Computed values

unmodified cobalt (0001), ordered monolayer of the phosphonic acid C12H27O3P (R-PO(OH)2 → RPO3H* + ½ H2, R = dodecyl), 1-molecule cell, 3.17 molecules/nm² by optB88-vdW on rev-vdW-DF2 geometries (remark: not checked against measurements; uncertain by about 0.2 μB) => change in the ferromagnetic slab's spin moment on coating 0.1 μB per molecule
unmodified nickel (111), ordered monolayer of the thiol C2H6S (R-SH → RS* + ½ H2, R = ethyl), 1-molecule cell, 4.81 molecules/nm² by BEEF-vdW on rev-vdW-DF2 geometries (remark: not checked against measurements; uncertain by about 0.2 μB) => change in the ferromagnetic slab's spin moment on coating -0.4 μB per molecule